Computed values

Hf0.5Zr0.5O2:Lu (6.25 cat%) in the monoclinic P21/c phase with compensating V_O on 1.56% of sites, coherent with the (001) plane of the polar phase at -2% biaxial strain, in its own most stable orientation, one SQS supercell (Hf15Zr15Lu2O63) by DFT-LDA (remark: not checked against measurements) => theoretical energy band gap (counting any defect levels) 3.44 eV
antipolar orthorhombic (Pbca) Hf0.5Zr0.5O2 co-doped with 12.5 cat.% Gd and 12.5 cat.% Ta, zero pressure, one Hf12Zr12Gd4Ta4O64 SQS by r²SCAN+rVV10 (remark: not checked against measurements; 4f levels left out) => theoretical energy band gap (counting any defect levels) 3.91 eV
La-substituted GaN in the layered hexagonal phase, kept flat, with La at 8.33% cation-site occupancy, zero pressure, one Ga44La4N48 SQS by r2SCAN meta-GGA (remark: the same calculation in HSE06 missed its lab check) => theoretical energy band gap (counting any defect levels) 1.67 eV
180° wall between polar domains on the (11-20) plane of wurtzite CdS, (11-20) armchair IDB, εxx = εyy = +3% with z ∥ c by HSE06 on r²SCAN+rVV10 geometries (remark: not checked against measurements; small changes of the gap are unreliable) => theoretical energy band gap (of a single domain, on the supercell's k-mesh) 2.05 eV, theoretical energy band gap (with the walls, on the supercell's k-mesh) 2.05 eV, valence-band edge shift with respect to the single domain 0.02 eV, conduction band minimum relative to that of a single domain 0.02 eV
gadolinium and tantalum co-doped tetragonal-phase HfO2 (P42/nmc), at 12.5% and 12.5% of cation sites, respectively, zero pressure, one Hf24Gd4Ta4O64 SQS by HSE06 on r²SCAN+rVV10 geometries (remark: not checked against measurements; 4f levels left out) => theoretical energy band gap (counting any defect levels) 5.42 eV
polar orthorhombic (Pca21) Hf0.5Zr0.5O2 with Co on 9.38% of the cation sites and compensating vacancies on 4.69% of the O sites, zero pressure, one Zr15Hf14Co3O61 SQS by DFT (PBEsol) (remark: not checked against measurements) => theoretical energy band gap (counting any defect levels) 0.17 eV
SrTiO3 in the perovskite structure with 1 Na and 1 F substituting for Sr and O, respectively, per 8 f.u., space group Cm, lowest-energy configuration sampled, fully relaxed at zero pressure by DD-PBE0 on r²SCAN+rVV10 geometries (remark: not checked against measurements) => theoretical energy band gap 3.59 eV
monoclinic (P21/c) Hf0.5Zr0.5O2 with Y on 6.25% of the cation sites and compensating vacancies on 1.56% of the O sites, clamped to the polar phase's (001) plane at -2% biaxial strain, in its own lowest orientation, one quasi-random Hf15Zr15Y2O63 cell by HSE06 on r²SCAN+rVV10 geometries (remark: not checked against measurements) => theoretical energy band gap (counting any defect levels) 5.27 eV
HfO2 in the centrosymmetric, antipolar orthorhombic Pbca structure, epitaxially strained to the (101) plane of the polar phase at -2% biaxial strain, in its own lowest-energy orientation by HSE06 on r²SCAN+rVV10 geometries (remark: not checked against measurements) => theoretical energy band gap 6.06 eV
wurtzite AlN with Si on 6.25% of the cation sites and compensating vacancies on 2.08% of the cation sites, (0001) film at +3% biaxial strain, one quasi-random Al44Si3N48 cell by DFT-LDA (remark: the same calculation in HSE06 missed its lab check) => theoretical energy band gap (counting any defect levels) 2.71 eV
In- and Ta-codoped o-HfO2 (Pca2₁), In at 6.25% and Ta at 6.25% of the cation sublattice, zero pressure, one Hf28In2Ta2O64 SQS by HSE06 hybrid DFT (remark: not checked against measurements) => theoretical energy band gap (counting any defect levels) 5.43 eV
TiO2 in the rutile structure with Zn on 1 of the Ti sites and 1 O site left vacant in 12 formula units, Pm-symmetry configuration, lowest in energy of those found, stress σ = 0 by HSE06 on r²SCAN+rVV10 geometries (remark: not checked against measurements) => theoretical energy band gap 3.61 eV